DFT results

r2SCAN meta-GGA predicts that 9R perovskite BaSiO3 has an elastic constant (C11) of 276 GPa, an elastic constant (C12) of 100 GPa, an elastic constant (C13) of 43.9 GPa, an elastic constant (C33) of 425 GPa, an elastic constant (C44) of 76.5 GPa and an elastic constant (C14) of -10.1 GPa.

r2SCAN+U gives the beryllium manganese chloride Be2MnCl6 (space group No. 15) a hole mass (at 29° from [101]) of 9.9 m_e, a hole mass (along b) of 10 m_e and a hole mass (at 14° from [10−1]) of 13 m_e.

r2SCAN+rVV10 gives H2TeCl6 (space group No. 15) a mean electron mass of 4.60 m_e.

r2SCAN meta-GGA predicts that the copper indium sulfide CuIn5S8 (space group No. 5) has an energy of formation of -0.70 eV/atom.

r2SCAN meta-GGA gives Sr5CaZn6 (space group Cmmm) a unscreened plasma energy of free electrons of 4.48 eV, a least unscreened plasma energy over polarisations of 4.27 eV, a lowest plasmon of 9.47 eV, a plasmonic quality −ε1/ε2 at 633 nm of 0.54, a sunlight absorbed by an opaque piece of 31 % and a daylight through a 10 nm film of 38 %.

r2SCAN meta-GGA gives the Nb-V-W compound Nb2VW8 (space group No. 12) an elastic constant (C44) of 108 GPa, an elastic constant (C55) of 115 GPa, an elastic constant (C66) of 109 GPa, an elastic constant (C15) of -14.5 GPa, an elastic constant (C25) of 1.4 GPa and an elastic constant (C35) of 17.0 GPa.

r2SCAN+rVV10 gives the potassium thallium rhenium bromide KTlReBr6 (space group No. 163) a distance to the next valence band of its spin of 0.01 eV.

r2SCAN+rVV10 shifted to the HSE06 gap gives In4ZnP4S (space group No. 160) a refractive index at 589 nm (across c) of 3.19 and a refractive index at 589 nm (along c) of 3.25.